Task: estimate the PBEsol ΔSCF on r²SCAN+rVV10 geometries result for a surface Mo atom (bonded to H and 10 Mo, and to Si of the adsorbate; 0.1 Å above the adsorbate-free surface's top heavy atom; one of 2 alike) beside intact adsorbed SiH3(NiPr2) on clean Mo(110) (surface coverage 0.89 nm⁻²) (remark: its lab check passed, but had no case like this; at best metastable, as a reacted form is lower).
Answer: molybdenum 3d5/2 electron binding energy below the Fermi level after calibration against a single experimental peak 227.63 eV and ΔE_B(Mo 3d5/2) relative to the substrate line -0.27 eV